DFT results

Crystal  Symmetry  Method  Result
tricopper silicide  P6₃/mmc, hexagonal  r2SCAN meta-GGA  line resistivity at 8 nm linewidth and 300 K (square cross-section, r2SCAN with any spin-orbit coupling correction) 14.1 μΩ·cm; electron Drude lifetime τ_D at room temperature from r2SCAN, with spin–orbit correction if any 14.7 fs; phonon-limited resistivity at 77 K from the Ziman formula (r2SCAN, including any spin-orbit correction) 0.81 μΩ·cm; ħω_p (r2SCAN, incl. any SOC correction) 7.41 eV; relative increase in electron-phonon resistivity with temperature at room temperature in r²SCAN (spin-orbit correction included, if any) 0.376 % per K; resistivity anisotropy ρ_max/ρ_min 1.18
ε-titanium monoxide  -  r2SCAN meta-GGA  line resistivity at 8 nm linewidth and 300 K (square cross-section, r2SCAN with any spin-orbit coupling correction) 68.5 μΩ·cm; electron Drude lifetime τ_D at room temperature from r2SCAN, with spin–orbit correction if any 53.1 fs; phonon-limited resistivity at 77 K from the Ziman formula (r2SCAN, including any spin-orbit correction) 1.67 μΩ·cm; ħω_p (r2SCAN, incl. any SOC correction) 1.92 eV; relative temperature coefficient of the electron-phonon resistivity, d(ln ρ)/dT, at room temperature 0.454 % per K; r2SCAN electrical resistivity anisotropy ratio (max/min, including any SOC correction) 1.14
SrAg₁₂  I4/mmm, tetragonal  r2SCAN meta-GGA  line resistivity at 8 nm linewidth and 300 K (square cross-section, r2SCAN with any spin-orbit coupling correction) 21.9 μΩ·cm; electron Drude lifetime τ_D at room temperature from r2SCAN, with spin–orbit correction if any 17.3 fs; phonon-limited resistivity at 77 K from the Ziman formula (r2SCAN, including any spin-orbit correction) 1.66 μΩ·cm; ħω_p (r2SCAN, incl. any SOC correction) 6.10 eV; relative increase in electron-phonon resistivity with temperature at room temperature in r²SCAN (spin-orbit correction included, if any) 0.342 % per K; r2SCAN electrical resistivity anisotropy ratio (max/min, including any SOC correction) 1.22
ScNbRu2  Fm-3m  r2SCAN meta-GGA  line resistivity at 8 nm linewidth and 300 K (square cross-section, r2SCAN with any spin-orbit coupling correction) 48.3 μΩ·cm; electron Drude lifetime τ_D at room temperature from r2SCAN, with spin–orbit correction if any 69.3 fs; electron-phonon resistivity at 77 K in the Ziman approximation 1.00 μΩ·cm; ħω_p (r2SCAN, incl. any SOC correction) 2.86 eV; relative increase in electron-phonon resistivity with temperature at room temperature in r²SCAN (spin-orbit correction included, if any) 0.379 % per K; r2SCAN electrical resistivity anisotropy ratio (max/min, including any SOC correction) 1.00